DFT results

## an adatom of H on free-standing monolayer ZrNCl (β)
dielectric-dependent range-separated hybrid r2SCAN results
ground-state charge for electron chemical potential at midgap: 1 e
highest stable charge state: 1 e
lowest stable charge state: -1 e

## Te_S–V_S complex with both defects in the same S plane of free-standing monolayer 2H-MoS2
rev-vdW-DF2 results
ground-state charge for electron chemical potential at midgap: 0.00 e